Computed values

r2SCAN meta-GGA gives the point defect $\mathrm{Se_{O}}$ (site 3 of 4) in Ti$_6$O$_7$ [C2/m] (substituted fraction x = 1/14) a ΔE$_{sub}$ of 5.11 eV.
HSE06 hybrid DFT predicts that the point defect $\mathrm{Zn_{Ge}}$ in Co$_5$Ge$_3$ [P6$_3$/mcm] (substituted fraction x = 1/12) (remark: doubtful: it includes the strain energy of another functional's geometry) has a ΔE$_{sub}$ of -1.41 eV.